We ran a learned potential on melt-quenched amorphous Si₁₅.₂Y₁₁.₇Mg₇.₄Ta₄.₇O₄₈.₈N₁₂.₂ and found that its mass density is 4.423 g/cm³, its number density of atoms is 77.27 atoms/nm³ and its mean coordination number (CN) of cations is 5.162.

When melt-quenched amorphous Hf₃₀.₅La₅.₈O₅₁.₆N₁₂.₁ is calculated with r2SCAN+rVV10 (remark: a learned potential made the glass), the mass density is 9.036 g/cm³, the elastic modulus is 141 GPa, the cation coordination number (mean) is 6.22, the average nearest-neighbor bond length is 2.191 Å and the ΔEf is -3.32 eV/atom.

We ran r²SCAN on amorphous cobalt-boron-phosphorus (86 at.% Co, 9 at.% B and 5 at.% P) (remark: a learned potential made the glass) and found that its mass density is 8.470 g/cm³, its average coordination number Z is 12.3, its average nearest-neighbor bond length is 2.450 Å and its ΔEf is 0.0353 eV/atom.

We ran r2SCAN+rVV10 on melt-quenched amorphous In-Zn-Ge-O (cation ratio In:Zn:Ge = 56:36:8) (remark: a learned potential made the glass) and found that its mass density is 6.332 g/cm³, its elastic modulus is 103 GPa, its cation coordination number (mean) is 5.05, its average nearest-neighbor bond length is 2.080 Å and its ΔEf is -1.71 eV/atom.

When amorphous Fe69P24Co7 is calculated with r²SCAN (remark: a learned potential made the glass), the mass density is 7.102 g/cm³, the average coordination number Z is 12.1, the average nearest-neighbor bond length is 2.551 Å and the ΔEf is -0.142 eV/atom.

We ran r2SCAN+rVV10 on melt-quenched amorphous Y-Ti-La-O (cation ratio Y:Ti:La = 68:18:14) (remark: a learned potential made the glass) and found that its mass density is 5.136 g/cm³, its elastic modulus is 105 GPa, its cation coordination number (mean) is 6.16, its average nearest-neighbor bond length is 2.266 Å and its ΔEf is -3.74 eV/atom.

We ran r2SCAN+rVV10 on amorphous Zr54Ta24Ti22 oxide (remark: a learned potential made the glass) and found that its mass density is 5.852 g/cm³, its elastic modulus is 122 GPa, its cation coordination number (mean) is 6.14, its average nearest-neighbor bond length is 2.060 Å and its ΔEf is -3.41 eV/atom.

We ran r2SCAN+rVV10 on melt-quenched amorphous silicon-tellurium-selenium (5 at.% Si, 50 at.% Te and 45 at.% Se) (remark: a learned potential made the glass) and found that its mass density is 5.031 g/cm³, its elastic modulus is 17.0 GPa, its average coordination number Z is 2.25, its average nearest-neighbor bond length is 2.596 Å and its ΔEf is 0.0319 eV/atom.

We ran r2SCAN+rVV10 on melt-quenched amorphous Si-P-Ti-O (cation ratio Si:P:Ti = 54:27:19) (remark: a learned potential made the glass) and found that its mass density is 2.544 g/cm³, its elastic modulus is 68.3 GPa, its cation coordination number (mean) is 4.21, its average nearest-neighbor bond length is 1.658 Å and its ΔEf is -2.84 eV/atom.

We ran r2SCAN+rVV10 on melt-quenched amorphous Zn-Si-Sn-In-O (cation ratio Zn:Si:Sn:In = 62:18:12:8) (remark: a learned potential made the glass) and found that its mass density is 5.288 g/cm³, its elastic modulus is 97.2 GPa, its cation coordination number (mean) is 4.57, its average nearest-neighbor bond length is 1.964 Å and its ΔEf is -1.95 eV/atom.

When melt-quenched amorphous In-Zn-W-O (cation ratio In:Zn:W = 55:26:19) is calculated with r2SCAN+rVV10 (remark: a learned potential made the glass), the mass density is 6.718 g/cm³, the elastic modulus is 92.3 GPa, the cation coordination number (mean) is 5.28, the average nearest-neighbor bond length is 2.064 Å and the ΔEf is -1.87 eV/atom.

When melt-quenched amorphous Li-doped SiO₂ (21 cation % Li) is calculated with r2SCAN+rVV10 (remark: a learned potential made the glass), the mass density is 2.285 g/cm³, the elastic modulus is 63.3 GPa, the cation coordination number (mean) is 3.92, the average nearest-neighbor bond length is 1.689 Å and the ΔEf is -2.90 eV/atom.